First-principles data

In4AlP3As2 in R3m, (11-20) slab, thickness t = 4.2 Å | GGA-PBE | surface energy 0.4 J/m2
Ti2TaNbSi8 in Cm, neutral Si vacancy (site 2 of 6), 24-atom cell, from the pure elements | GGA-PBEsol | formation energy 0.0 eV
TaCo2 in R-3m, neutral Ta vacancy, under +1% of biaxial strain in the (111) plane, 24-atom cell, Co-rich | r2SCAN meta-GGA (remark: doubtful) | formation energy 2.1 eV
HfTaSe4 in P2/m, free-standing 2D crystal, 3L | vdW-DF-cx | work function 5.0 eV
Ge3C in R3m, (11-20) surface, 3.6 Å film | GGA-PBE | ionization potential 4.5 eV
ZrWAlC in P-6m2, neutral N interstitial, 32-atom cell, from the pure elements | SevenNet-l3i5 (machine-learned potential) | formation energy -1.1 eV
Ga2Al2AsSb3 in R3m, point defect Cd(Al) (site 1 of 2), substitution level 1/8 | DFT-LDA (remark: doubtful: it includes the strain energy of another functional's geometry) | substitution energy 0.9 eV
rock-salt scandium(III) nitride in Fm-3m, (001) slab, thickness t = 13.6 Å | GGA-PBEsol (remark: doubtful: it includes the strain energy of another functional's geometry) | surface energy 1.4 J/m2